Calculated properties

r2SCAN+rVV10 gives SiF4 adsorbed on bare GaAs(110) (coverage 0.74 per nm², intact) a shortest nonbonded F···Ga distance between adsorbate F and surface Ga of 2.84 Å and a maximum adsorption-induced Si–F bond length change of 0.010 Å.